At the r²SCAN+U+rVV10 level, Co5NiO12 in P-1, no. 2 shows an electron effective mass along [110] of 2.3 m_e and an electron effective mass along [1−10] of 3.8 m_e.
At the r2SCAN level, KCOF3 in P21/c shows an electron effective mass at 6° from the normal to the ab plane of 0.58 m_e, an electron effective mass along b of 0.60 m_e and an electron effective mass along a direction 6° from [100] of 0.64 m_e.
At the r²SCAN+rVV10 level, C5H5N5O5 in C2/c, no. 15 shows an electron effective mass along a direction 12° from [100] of 1.9 m_e, an electron effective mass at 12° from the normal to the ab plane of 3.8 m_e and an electron effective mass along b of 7.3 m_e.
At the r2SCAN level, Pb2CuP2O8 in C2/m, no. 12 shows an electron effective mass along b of 5.1 m_e and an electron effective mass along a direction 3° from [100] of 16 m_e.
At the r2SCAN level, AgCaF6 in P-1, no. 2 shows an electron m* at 10° relative to [01−1] of 5.2 m_e, an electron m* at 8° relative to [1−1−1] of 6.6 m_e and an electron effective mass along a direction 21° from [100] of 48 m_e.
According to r²SCAN+U, MnS2O8 in R3, no. 146 has an effective mass of conduction electrons within the a–b plane of 11 m_e and a c-axis electron effective mass of 7.6 m_e.
According to r²SCAN+rVV10, CuAsBrCl6 in P1, no. 1 has an electron effective mass along [110] of 3.4 m_e and an electron m* at 17° relative to [1−11] of 25 m_e.
At the r²SCAN+rVV10 level, Cs2ZnHfS4 in Fddd shows an electron mass parallel to the a-axis of 0.92 m_e, an electron effective mass along b of 1.0 m_e and a c-axis electron effective mass of 1.9 m_e.
According to r²SCAN+rVV10, MgAgBr3 in P-31m, no. 162 has an effective mass of conduction electrons within the a–b plane of 0.31 m_e and a c-axis electron effective mass of 0.44 m_e.
At the r²SCAN+U+rVV10 level, FeC2O4·2H2O in C2/c, no. 15 shows an electron m* at 8° relative to [101] of 2.8 m_e, an electron effective mass along b of 4.6 m_e and an electron m* at 4° relative to [10−1] of 5.7 m_e.
According to r²SCAN+U, Pd2CoF9 in C2, no. 5 has an electron m* at 17° relative to [101] of 0.84 m_e, an electron effective mass along b of 1.7 m_e and an electron m* at 7° relative to [10−1] of 20 m_e.
At the r²SCAN+U level, MoMnSr2O6 in P1, no. 1 shows an electron effective mass along [1−10] of 0.82 m_e and an electron m* at 2° relative to [11−1] of 5.4 m_e.
According to r2SCAN, Mo3Rb2O10 in C2/c, no. 15 has a c-axis electron effective mass of 4.7 m_e, an electron effective mass along b of 37 m_e and an effective electron mass along a* of 43 m_e.
At the r²SCAN+rVV10 level, LuO2H2Cl in P21/m, no. 11 shows an electron effective mass along b of 0.77 m_e, an electron m* at 7° relative to [101] of 0.90 m_e and an electron m* at 11° relative to [10−1] of 1.9 m_e.
As measured, Nb2O5 (α) has an electron mass of 4 m_e (oxygen-deficient, n-type, Seebeck effect). At the r2SCAN level, Nb2O5 in P-1, no. 2 shows an electron mass parallel to the a-axis of 0.77 m_e, an electron m* at 18° relative to [1−1−1] of 7.3 m_e and an electron m* at 13° relative to [01−1] of 10 m_e.
At the r²SCAN+rVV10 level, Na2ScPuTe4 in P2/m shows an electron effective mass along b of 4.7 m_e and an electron mass parallel to the a-axis of 8.5 m_e.
At the r2SCAN level, Rb2Pb2TeO6 in C2/m shows an electron effective mass along a direction 3° from [100] of 0.50 m_e, an electron effective mass along b of 0.56 m_e and an electron effective mass at 3° from the normal to the ab plane of 2.0 m_e.
At the r²SCAN+rVV10 level, Sr4PSe2Cl in I4/mmm, no. 139 shows an effective mass of conduction electrons within the a–b plane of 0.37 m_e and a c-axis electron effective mass of 0.52 m_e.
At the r²SCAN+rVV10 level, Rb3TeSe in P-6, no. 174 shows a c-axis electron effective mass of 0.12 m_e.
According to r²SCAN+rVV10, In2KCsI8 in R-3, no. 148 has an effective mass of conduction electrons within the a–b plane of 0.53 m_e and a c-axis electron effective mass of 1.5 m_e.
At the r2SCAN level, MgBa2O2Cl2 in I4/mmm, no. 139 shows an effective mass of conduction electrons within the a–b plane of 0.44 m_e and a c-axis electron effective mass of 0.80 m_e.
At the r²SCAN+rVV10 level, C8H24AsGaSi2 in P-1, no. 2 shows an electron m* at 21° relative to [1−10] of 0.49 m_e, an electron effective mass at 19° from the normal to the ab plane of 0.54 m_e and an electron m* at 8° relative to [110] of 0.57 m_e.
According to r²SCAN+rVV10, EuCs2At4 in I4/mmm, no. 139 has an effective mass of conduction electrons within the a–b plane of 0.29 m_e and a c-axis electron effective mass of 0.30 m_e.
At the r²SCAN+rVV10 level, CsGaUS4 in P21/m shows an electron effective mass along b of 2.1 m_e, an electron effective mass at 15° from the normal to the bc plane of 15 m_e and an electron effective mass along a direction 15° from [001] of 45 m_e.
At the r2SCAN level, LiBiAs2O7 in C2 shows an electron m* at 9° relative to [10−1] of 0.57 m_e, an electron effective mass along b of 1.3 m_e and an electron effective mass at 23° from the normal to the ab plane of 1.7 m_e.
At the r2SCAN level, PbCdZnO4 in Imma shows a c-axis electron effective mass of 0.18 m_e, an electron mass parallel to the a-axis of 0.18 m_e and an electron effective mass along b of 0.22 m_e.
At the r²SCAN+U level, Mo8ZnO10 in I41, no. 80 shows an effective mass of conduction electrons within the a–b plane of 4.5 m_e and a c-axis electron effective mass of 49 m_e.
According to r2SCAN, Al2MgSi6O16 in P1, no. 1 has an electron m* at 30° relative to [1−10] of 0.54 m_e, an electron m* at 20° relative to [111] of 0.56 m_e and an electron m* at 18° relative to [01−1] of 0.58 m_e.
According to r2SCAN, Sc3C2Br in P63/mmc, no. 194 has an effective mass of conduction electrons within the a–b plane of 0.45 m_e and a c-axis electron effective mass of 1.7 m_e.
At the r2SCAN level, VBiO4 in Pbcn, no. 60 shows an electron mass parallel to the a-axis of 0.87 m_e, a c-axis electron effective mass of 1.8 m_e and an electron effective mass along b of 42 m_e.
According to r2SCAN, CdCuAgSiSe4 in I-4, no. 82 has an effective mass of conduction electrons within the a–b plane of 0.12 m_e and a c-axis electron effective mass of 0.13 m_e.
According to r²SCAN+U, Fe8Ba8O21 in P1, no. 1 has an electron effective mass along a direction 10° from [100] of 1.6 m_e and an electron effective mass at 13° from the normal to the ac plane of 8.5 m_e.